Calculated properties

HSE06 predicts that an O vacancy with added N near the interface of amorphous Al2O3 on amorphous InGaZnO4 (5.1 Å into the amorphous Al2O3 from interface 1) (remark: one site in one model; not checked against measurements) has a nitrogen binding energy (positive when bound, relative to the free atom) for a charge-conserving reaction at q = +1 of 4.33 eV and a nitrogen binding energy (positive when bound, relative to the free atom) for a charge-conserving reaction at q = 0 of 6.04 eV.